Calculations on Ir4La8Rh (R-3m, No. 166) with r²SCAN yield a single-crystal elastic constant C11 of 82.1 GPa, a single-crystal elastic constant C12 of 37.3 GPa, a single-crystal elastic constant C13 of 31.5 GPa, a single-crystal elastic constant C33 of 43.8 GPa, a single-crystal elastic constant C44 of 17.3 GPa and a single-crystal elastic constant C14 of -0.9 GPa.

Calculations on Ge2RhY (Immm, No. 71) with r²SCAN yield a single-crystal elastic constant C44 of 59.8 GPa, a single-crystal elastic constant C55 of 35.9 GPa and a single-crystal elastic constant C66 of 56.5 GPa.